At the r2SCAN+rVV10 level, a free-standing (210) film of 2 cation layers cut from brookite (Pbca) TiO2 (indexed on a 9.2 × 5.4 × 5.1 Å cell, bare) (remark: not checked against measurements; these methods wrongly put other TiO2 phases below rutile) shows an energy relative to the bulk rutile (P42/mnm) phase of 547.4 meV per cation and an energy of the crystal that it was cut from relative to the bulk rutile (P42/mnm) phase of -15.8 meV per cation.